Computed values

DFT-HSE06 run on MnGeI4 (C2/m) finished: maximum site-projected spin moment = 4.695 Bohr magnetons
rev-vdW-DF2 run on WVS3Se (R3m, #160) finished: DOS near E_F (about ±0.2 eV) = 0.292 states/eV per atom, spin polarisation in the vicinity of the Fermi level = -29.17 %, maximum site-projected spin moment = 0.708 Bohr magnetons
SevenNet-l3i5 (machine-learned potential) run on SrReF6 (R-3) finished: volume per atom = 20 Å³/atom
DFT (LDA) run on C8H6I4 (P-1, #2), under 1.5 GPa pressure finished: volume per atom = 14 Å³/atom